compound	space group	case	method	remark	result
RhAl	Pm-3m	Ca diffusion by exchange with a vacancy, substituting for Al, as a complex with a vacant Al site	RPBE on r²SCAN geometries	the same calculation in r2SCAN missed its lab check; an upper bound	diffusion activation energy at constant vacancy concentration 1.83 eV
ordered Hf0.5Zr0.5O2	Pc	Ga_{Hf}–V_{O} pair, polar orthorhombic phase, Hf and Zr in alternate (001) planes, charge +2, spin 1/2, on the O site with 2 Hf and 1 Zr at a mean 2.11 Å, about C1 symmetry, nucleus: Ga with 5 O at 1.88 to 2.12 Å, part of the defect, 2.01 Å from the atom with the most spin	PBEsol on HSE06 geometries	the isotropic part lacks core polarization	isotropic hf interaction constant a of ⁶⁹Ga -65.7 MHz; anisotropic part (A∥ − a_iso)/2 of the ⁶⁹Ga hyperfine interaction -0.91 MHz
reaction Rh(hfac)(CO)2* → Rh(CF3C(O)CC(CF3)O)(CO)2* + H* on Rh(211) precovered with 1.1 hfac per nm²	-	1.78 nm² cell, hfac: hexafluoroacetylacetonate	harmonic transition-state theory on optB88-vdW//rev-vdW-DF2	the same calculation in rev-vdW-DF2 missed its lab check on clean surfaces' barriers; a lower path, on which other bonds change too, may exist; may be too fast, as any rise to the separated fragments isn't counted	lg(k_fwd/s⁻¹) at 200 °C -4.8; lg(k_fwd/s⁻¹) at 300 °C -1.5; lg(k_fwd/s⁻¹) at 400 °C 0.8; log₁₀ of the reaction probability per gas-surface collision at 300 °C, without blocking by the layer 0.0
low-cristobalite SiO2(101) (single-silanol coverage: 4.9 nm⁻²)	-	band of the Si-O stretch of OH bonded to Si (one mode per cell) at the reacting site after the step O-H* + Hf(OEt)4 → O-Hf(OEt)3* + EtOH, A_cell = 1.6 nm²	rev-vdW-DF2	not checked against measurements; the product may have lower forms	absolute IR intensity A per cell (E-field perpendicular to the surface) 52 km/mol
NiSi2	Fm-3m	dissolved W, rich limits set by the pure elements or spontaneous vacancies, ignoring other compounds	RPBE on r²SCAN geometries	not checked against measurements	Ni-rich equilibrium activation enthalpy of interstitial diffusion, with its most stable site as the zero of energy 4.96 eV; Si-rich equilibrium activation enthalpy of interstitial diffusion, with its most stable site as the zero of energy 4.96 eV
hydroxylated monoclinic HfO2 (001) facet with 7.6 μ-OH groups per nm²	-	Hf atom (in Cl2HHfO; bonded to O and 2 Cl, and to 3 O of the surface) of the adsorbed product of the step O-HfCl3* + H2O → O-HfCl2(OH)* + HCl (earlier: HfCl4 binds at O-H and loses Cl as HCl), θ = 0.95 nm⁻²	PBEsol ΔSCF on r²SCAN+rVV10 geometries	its lab check passed, but had no case like this; its calibration, in a metal, may not carry over; the product may have lower forms; less sure for a transition metal in a compound	Hf 4f7/2 binding energy (referenced to the vacuum level of the adsorbate-free surface, calibrated to one measured line) 21.46 eV
first transition state in the aqueous oxidation of the Si-H bond of Si(OH)3-H by H2SO5	-	3 further explicit waters, etchant at 1 mol/L, its parts already together, multistep oxidation; at this point: Si-O forms and 2 H transfers	ωB97M-V/SMD//B3LYP-D4	-	Si-H Wiberg bond order (bond to the leaving group) 0.83; intrinsic atomic orbital partial charge on the central silicon atom 1.68 e; q_IAO(leaving H) -0.21 e; Wiberg bond index of the forming Si–O bond 0.17
gas-phase dissociative ionization e⁻ + ScCl2(OSiMe3) → ScCl2⁺ + OSiMe3 + 2 e⁻	-	-	CCSD(T)//ωB97X-D3(BJ)	not checked against measurements	E_th (thermochemical, 0 K) 13.23 eV
the reaction Si2H6* → SiH3SiH2* + H* on Ni/Si-terminated NiSi(111) precovered with 1.9 dmap per nm²	-	1.54 nm² cell, dmap: 1-dimethylamino-2-propoxide	harmonic transition-state theory on RPBE//rev-vdW-DF2	the layer rearranges into a lower form than its reference; the layer has a lower arrangement that the search missed; the surface itself rearranges	log₁₀(k_−1/s⁻¹), reverse step, per site with θ = 1 for each reacting adsorbate, T = 300 °C 1.1
bixbyite In2O3	-	C_{O}–Mo_{In} pair, charge state +1, at the In site coordinated by 6 O at 2.13–2.23 Å	r²SCAN	-	Bader charge of one O atom 3.3 Å from the defect center -1.29 e; Bader charge of one O atom 3.5 Å from the defect center -1.27 e; mean Bader charge on 2 O atoms at 3.6 Å from the defect centre -1.28 e; mean Bader charge on 2 O atoms at 3.7 Å from the defect centre -1.28 e; Bader charge of one In atom 3.7 Å from the defect center 1.93 e; Bader charge of one O atom 3.8 Å from the defect center -1.28 e
gas-phase ligand-exchange reaction Mo(CH3)F5 + Al(CH3)3 → Mo(CH3)2F4 + Al(CH3)2F	-	-	transition-state theory with Eckart tunneling on PBE0-D3(BJ)//ωB97X-D3(BJ) (ωB97X-V for some structures)	not checked against measurements; overstated, as the saddle lies below the reactants	log₁₀[k_∞(100 °C)/(cm³ molec⁻¹ s⁻¹)] -10.9; log₁₀[k_∞(200 °C)/(cm³ molec⁻¹ s⁻¹)] -11.8; log₁₀[k_∞(300 °C)/(cm³ molec⁻¹ s⁻¹)] -12.4; log₁₀[k_∞(400 °C)/(cm³ molec⁻¹ s⁻¹)] -12.8
transition state of the gas-phase insertion NbH3Cp2 + SiCl2 → NbH2(SiHCl2)Cp2	-	on the singlet potential energy surface	ωB97X-D3(BJ)	-	magnitude of ν_imag 157 cm-1; Σq_Hirshfeld (atoms of reactant 1) 0.39 e
GaP	-	Mg_{Ga}–Zn_{Ga} pair, q = -1, S = 1/2, approximate Cs symmetry	DD-PBE0 on HSE06 geometries	probably depends on the cell's size	summed spin population Σρ(Ga) 0.07 electrons; summed spin population Σρ(Mg) 0.03 electrons; summed spin population Σρ(P) 0.87 electrons; summed spin population Σρ(Zn) 0.03 electrons
zinc-blende CdTe	F-43m	I on Te's site next to a vacancy of Cd, charge -1, atom: I with 3 Cd at 2.98 Å, part of the defect	r²SCAN	-	QTAIM atomic charge of I in the ground state -0.46 e
pristine ZrN(100)	-	ordered monolayer of the carboxylic acid C7H6O2 (R-COOH → RCOO* + ½ H2, R = phenyl), molecules packed at 3.82 per nm², 2 to a cell	optB88-vdW on rev-vdW-DF2 geometries	not checked against measurements	per-molecule reaction energy ΔE_r (from the uncoated surface and gaseous reactant, ΔE_r < 0 favorable) -3.57 eV
pristine Ir(111)	-	ordered monolayer of the carboxylic acid C3H6O2 (R-COOH → RCOO* + ½ H2, R = ethyl)	r²SCAN+rVV10 on rev-vdW-DF2 geometries	not checked against measurements; a thicker slab probably binds a little more strongly; a small difference, which magnifies errors	energy change per molecule added on taking the packing density from 3.93 to 4.49 per nm² (negative if energy is released) -1.9 eV; energy change per molecule added on taking the packing density from 4.49 to 5.24 per nm² (negative if energy is released) -1.0 eV
Nb_W in a-W4N	-	site-averaged	r²SCAN	a learned potential made the glass	q_Bader(Nb) 0.93 e; Bader atomic volume of Nb 13.8 Å3; μ(Nb) 0 μ_B; nearest-neighbor distance of Nb 2.40 Å
amorphous indium gallium zinc oxide with an atomic ratio of In:Ga:Zn = 4:2:3	-	Zn atom (bonded to 4 O; to 5 O without the defect; 2.73 Å from the defect) at an O vacancy (charge +2; the missing O was bonded to 1 In, 1 Ga and 1 Zn; nearest metals In at 2.3 Å, Zn at 2.7 Å, Zn at 2.7 Å, Ga at 3.2 Å and Ga at 3.4 Å)	HSE06 on r²SCAN geometries	such values missed their lab check; a learned potential made the glass; includes a lasting rearrangement of the glass	⁶⁷Zn quadrupolar coupling constant C_Q 38.1 MHz
O-vacancy defect near the interface between GeO2 and Ge(001)	-	0.4 Å from interface 1 in a-GeO2, coordinated by 2 Ge	HSE	one site in one model; this method missed its lab check	isotropic 73Ge hyperfine parameter at the most spin-polarized atom in charge state -1 -363.2 MHz
amorphous indium gallium zinc oxide with an atomic ratio of In:Ga:Zn = 2:1:2	-	Zn atom (neighbours O at 1.91, 1.99 and 1.99 Å; H at 1.76 Å; nearest metal In at 2.93 Å; 1.76 Å from the defect) at an O vacancy with one H 3.3 Å away (charge 0; as H on metal; the missing O was bonded to 1 In, 1 Ga and 1 Zn; the metals nearest to the vacant site are In at 1.7 Å, Zn at 2.1 Å, In at 2.2 Å, Ga at 3.4 Å and In at 3.5 Å)	r²SCAN	a learned potential made the glass; this form is never the stable one in HSE06	s-orbital spin population in the atom's PAW sphere -0.002 electrons; atomic p spin population (PAW sphere) 0.000 electrons; l = 2 spin population in the atom's PAW augmentation sphere 0.009 electrons
clean InP(110) surface	-	Cl atom (bonded to P and In of the surface) of reacted ClF3 (split into Cl (on In and P), 2 × F (on In) and F (on P)), θ = 0.68 nm⁻²	r²SCAN+rVV10	other products may be lower	adsorbate–substrate bond distance d(Cl–P) 2.16 Å; adsorbate–substrate bond distance d(Cl–In) 2.73 Å; z − z(top heavy atom of the adsorbate-free surface) 1.4 Å
amorphous indium gallium zinc oxide with an atomic ratio of In:Ga:Zn = 4:1:1	-	O atom (bonded to 1 In, 1 Ga and 2 Zn; to 1 In, 1 Ga and 1 Zn without the defect; 3.55 Å from the defect) at an O vacancy with one H 3.5 Å away (charge -1; as H on metal; the missing O was bonded to 2 In and 1 Ga; the metals nearest to the vacant site are In at 1.7 Å, In at 1.8 Å, In at 2.1 Å, In at 3.0 Å and In at 3.6 Å)	r²SCAN	not checked against measurements; a learned potential made the glass; it may ionize in a larger cell; metals trap two of the electrons, and in HSE06 such forms are almost never as stable as charge +1; without the cell's charged background, about 0.2 eV higher per unit of positive charge; with the core hole its sign may differ	initial-state oxygen 1s core-electron binding energy minus its mean value in the film without defects 0.19 eV; O 1s binding energy shift without final-state effects, relative to the same atom in the absence of the defect -0.10 eV
elementary step CH2CHCHC* + * → CHCHCHC* + H* on Ni2Al3(10-11) with Al termination	-	-	optB88-vdW//rev-vdW-DF2	not checked against measurements	ΔE of reaction with adsorbates at infinite separation -0.02 eV
ZnO	-	Cu_{Zn}–Na_{Zn} pair, charge 0, spin 1, about Cs symmetry, nucleus: O with 1 Cu at 1.84 Å, 2 Zn at 1.97 Å and 1 Na at 2.25 Å, 1.84 Å from the atom with the most spin	DD-PBE0 on HSE06 geometries	-	¹⁷O isotropic hyperfine coupling constant -20.0 MHz; ¹⁷O anisotropic HFCC A_aniso (A∥ = A_iso + 2A_aniso) -20.6 MHz; spin density integrated over the atom's Voronoi cell 0.299 electrons